At the AM05 level, Si4Ge3C in P3m1, trigonal shows an electronic DOS in a window of about ±0.4 eV centered on the Fermi energy of 0.122 states/eV per atom. According to PBEsol, Zr3Ti2Si3 in P63/mcm, hexagonal has an electronic DOS in a window of about ±0.4 eV centered on the Fermi energy of 0.606 states/eV per atom. According to PBE, a neutral C vacancy in YB2C2 in C2/m (30-atom cell) has an electronic DOS in a window of about ±0.4 eV centered on the Fermi energy of 0.180 states/eV per atom. According to PBEsol, the Si_P defect (4-fold site) in AlB2P2As in Cm, monoclinic (ε_biaxial = +3%, strain plane (10-10) in the ordered-cell basis, doping level 1/8) has an electronic DOS in a window of about ±0.4 eV centered on the Fermi energy of 0.192 states/eV per atom. At the r2SCAN level, the Al_Si defect in TiGeSi in F222, orthorhombic (1-in-12 replacement) shows an electronic DOS in a window of about ±0.4 eV centered on the Fermi energy of 0.368 states/eV per atom. At the r2SCAN level, Pt3CoSi4 in P21/m, monoclinic shows an electronic DOS in a window of about ±0.4 eV centered on the Fermi energy of 0.238 states/eV per atom. According to TPSS, the O_N defect (next to 4 Ta and 2 W) in TaWN2 in Pmm2, orthorhombic (with 12.5% oxygen) has an electronic DOS in a window of about ±0.4 eV centered on the Fermi energy of 0.393 states/eV per atom. According to PBE, the Ga_Sn defect in ordered Ge0.75Sn0.25 in P3m1, trigonal (with 11.1% gallium) has an electronic DOS in a window of about ±0.4 eV centered on the Fermi energy of 0.120 states/eV per atom. According to PBEsol, the P_As defect in InGa2AsSb2 in P3m1, trigonal (1-in-4 replacement) has an electronic DOS in a window of about ±0.4 eV centered on the Fermi energy of 0.102 states/eV per atom. According to PBE, the Va_Ta[0] defect in TaW2Mo2N5 in P-6m2, hexagonal (periodic cell with 40 atoms) has an electronic DOS in a window of about ±0.4 eV centered on the Fermi energy of 0.483 states/eV per atom. According to r2SCAN, the Ti_Zr defect in C15 ZrMo2 in Fd-3m, cubic (1-in-8 replacement) has an electronic DOS in a window of about ±0.4 eV centered on the Fermi energy of 0.573 states/eV per atom. At the LDA level, NiCuAl2 in P4/mmm, tetragonal shows an electronic DOS in a window of about ±0.4 eV centered on the Fermi energy of 0.233 states/eV per atom. According to rSCAN, ZrV2CN2 in P3m1, trigonal has an electronic DOS in a window of about ±0.4 eV centered on the Fermi energy of 0.629 states/eV per atom. At the PBEsol level, RhCoAl2 in P4/mmm, tetragonal shows an electronic DOS in a window of about ±0.4 eV centered on the Fermi energy of 0.372 states/eV per atom, a spin polarization near EF of 10.62 % and a highest spin moment of any atom of 0.223 μ_B. At the LDA level, the P_S defect in 1T-TaS2 in P-3m1, trigonal (1-in-18 replacement) shows an electronic DOS in a window of about ±0.4 eV centered on the Fermi energy of 0.451 states/eV per atom. At the r2SCAN level, a neutral Ta vacancy in TiNb2TaC4 in P2/m (32-atom cell) shows an electronic DOS in a window of about ±0.4 eV centered on the Fermi energy of 0.263 states/eV per atom.